Within HSE06 on r2SCAN geometries, the 48 In atoms in amorphous oxide of In and Ga in the atomic ratio 2:1 (sample 2, generated by quenching, no defect introduced) (remark: such values missed their lab check, which had only other elements; a learned potential made the glass) is found to have a mean size of the quadrupole coupling C_Q of ¹¹⁵In (over all) of 218 MHz, a mean size of the quadrupole coupling C_Q of ¹¹⁵In (over the 3 bonded to 4 O) of 225 MHz, a mean size of the quadrupole coupling C_Q of ¹¹⁵In (over the 11 bonded to 5 O) of 243 MHz, a mean size of the quadrupole coupling C_Q of ¹¹⁵In (over the 30 bonded to 6 O) of 205 MHz and a mean size of the quadrupole coupling C_Q of ¹¹⁵In (over the 4 bonded to 7 O) of 243 MHz. amorphous InGaZnO4 of low density (4.75 g/cm³) (defect-free) was studied in r²SCAN (remark: such values missed their lab check, which had only other elements; a learned potential made the glass), where its mean size of the quadrupole coupling C_Q of ¹¹⁵In (mean over 8 quenched samples) equals 223 MHz, its mean size of the quadrupole coupling C_Q of ¹¹⁵In (lowest of 8 quenched samples) equals 188 MHz, its mean size of the quadrupole coupling C_Q of ¹¹⁵In (highest of 8 quenched samples) equals 266 MHz and its scatter (1σ) of the mean size of the quadrupole coupling C_Q of ¹¹⁵In (over 8 quenched samples) equals 23 MHz. Within r²SCAN, the 18 In atoms in amorphous oxide of In and Zn in the atomic ratio 1:3 (sample 3, generated by quenching, no defect introduced) (remark: such values missed their lab check, which had only other elements; a learned potential made the glass) is found to have a mean size of the quadrupole coupling C_Q of ¹¹⁵In (over all) of 184 MHz, a mean size of the quadrupole coupling C_Q of ¹¹⁵In (over the 10 bonded to 5 O) of 180 MHz and a mean size of the quadrupole coupling C_Q of ¹¹⁵In (over the 8 bonded to 6 O) of 189 MHz. Within LAK on r2SCAN geometries, the 48 In atoms in In-Ga-Zn oxide (amorphous, 4:1:1 metal atomic ratio) (sample 4, generated by quenching, no defect introduced) (remark: such values missed their lab check, which had only other elements; a learned potential made the glass) is found to have a mean size of the quadrupole coupling C_Q of ¹¹⁵In (over all) of 193 MHz, a mean size of the quadrupole coupling C_Q of ¹¹⁵In (over the 18 bonded to 5 O) of 211 MHz and a mean size of the quadrupole coupling C_Q of ¹¹⁵In (over the 28 bonded to 6 O) of 185 MHz. The 36 In atoms in amorphous oxide of In and Zn in the atomic ratio 1:1 (sample 4, generated by quenching, no defect introduced) was studied in r²SCAN (remark: such values missed their lab check, which had only other elements; a learned potential made the glass), where its mean size of the quadrupole coupling C_Q of ¹¹⁵In (over all) equals 202 MHz, its mean size of the quadrupole coupling C_Q of ¹¹⁵In (over the 13 bonded to 5 O) equals 238 MHz and its mean size of the quadrupole coupling C_Q of ¹¹⁵In (over the 23 bonded to 6 O) equals 182 MHz. The 60 In atoms in amorphous oxide of In and Zn in the atomic ratio 5:1 (sample 2, generated by quenching, no defect introduced) was studied in r2SCAN with semicore states (remark: such values missed their lab check, which had only other elements; a learned potential made the glass), where its mean size of the quadrupole coupling C_Q of ¹¹⁵In (over all) equals 217 MHz, its mean size of the quadrupole coupling C_Q of ¹¹⁵In (over the 31 bonded to 5 O) equals 228 MHz and its mean size of the quadrupole coupling C_Q of ¹¹⁵In (over the 28 bonded to 6 O) equals 206 MHz. The 36 In atoms in In-Ga-Zn oxide (amorphous, 3:1:2 metal atomic ratio) (sample 7, generated by quenching, no defect introduced) was studied in r2SCAN with semicore states (remark: such values missed their lab check, which had only other elements; a learned potential made the glass), where its mean size of the quadrupole coupling C_Q of ¹¹⁵In (over all) equals 232 MHz, its mean size of the quadrupole coupling C_Q of ¹¹⁵In (over the 13 bonded to 5 O) equals 238 MHz and its mean size of the quadrupole coupling C_Q of ¹¹⁵In (over the 22 bonded to 6 O) equals 226 MHz. The 36 In atoms in In-Ga-Zn oxide (amorphous, 3:2:1 metal atomic ratio) (sample 1, generated by quenching, no defect introduced) was studied in LAK on r2SCAN geometries (remark: such values missed their lab check, which had only other elements; a learned potential made the glass), where its mean size of the quadrupole coupling C_Q of ¹¹⁵In (over all) equals 206 MHz, its mean size of the quadrupole coupling C_Q of ¹¹⁵In (over the 17 bonded to 5 O) equals 233 MHz and its mean size of the quadrupole coupling C_Q of ¹¹⁵In (over the 19 bonded to 6 O) equals 182 MHz. The 40 In atoms in In-Ga-Zn oxide (amorphous, 5:1:3 metal atomic ratio) (sample 1, generated by quenching, no defect introduced) was studied in LAK on r2SCAN geometries (remark: such values missed their lab check, which had only other elements; a learned potential made the glass), where its mean size of the quadrupole coupling C_Q of ¹¹⁵In (over all) equals 176 MHz, its mean size of the quadrupole coupling C_Q of ¹¹⁵In (over the 13 bonded to 5 O) equals 215 MHz and its mean size of the quadrupole coupling C_Q of ¹¹⁵In (over the 27 bonded to 6 O) equals 158 MHz. Within r2SCAN with semicore states, the 18 In atoms in In-Ga-Zn oxide (amorphous, 1:1:2 metal atomic ratio) (sample 4, generated by quenching, no defect introduced) (remark: such values missed their lab check, which had only other elements; a learned potential made the glass) is found to have a mean size of the quadrupole coupling C_Q of ¹¹⁵In (over all) of 218 MHz, a mean size of the quadrupole coupling C_Q of ¹¹⁵In (over the 7 bonded to 5 O) of 265 MHz and a mean size of the quadrupole coupling C_Q of ¹¹⁵In (over the 9 bonded to 6 O) of 186 MHz. Within r²SCAN, the 36 In atoms in amorphous oxide of In and Ga in the atomic ratio 1:1 (sample 2, generated by quenching, no defect introduced) (remark: such values missed their lab check, which had only other elements; a learned potential made the glass) is found to have a mean size of the quadrupole coupling C_Q of ¹¹⁵In (over all) of 219 MHz, a mean size of the quadrupole coupling C_Q of ¹¹⁵In (over the 13 bonded to 5 O) of 219 MHz and a mean size of the quadrupole coupling C_Q of ¹¹⁵In (over the 23 bonded to 6 O) of 219 MHz.